DFT results

With LAK on r2SCAN geometries, we obtain for the P42/mnm phase of SnO$_2$ containing 1.1×10²¹ bismuth atoms per cm³ in place of 4.17% of its tin atoms (periodic array of neutral dopants, at the undoped r2SCAN lattice, no spin-orbit coupling) (remark: not checked against measurements; its carriers are neither clearly free nor bound) a calculated mean energy of the minority-spin Bi s level in the gap (above the valence band edge) of 2.15 eV, a calculated bottom of the minority-spin Bi s level in the gap (above the valence band edge) of 2.03 eV, a calculated top of the minority-spin Bi s level in the gap (above the valence band edge) of 2.24 eV, a filling of the minority-spin Bi s level in the gap of 0.0 % and a share on Bi of the minority-spin Bi s level in the gap of 31 %.